compound & symmetry & system & functional & remark & energy of substitution [eV] \\
\hline
InCu2LaO4 & P-1 & Sn_In defect, 1 in 4 & DFT-PBE & doubtful: it relaxed to a cell whose proportions differ from the given one's by over 8% & 0.77 \\